First-principles data

At the HSE level, a (100) slab of strontium lanthanum gallate (space group I4mm, tetragonal) (t_film = 9.6 Å) shows an electron affinity χ of 1.37 eV.

According to r²SCAN, C substituting for N (site 4 of 5) in In3Ga3N5As (space group Cm) (1 in 15) has a near-Fermi-level density of states (DOS, window half-width ≈ 0.4 eV) of 0.037 states/eV per atom.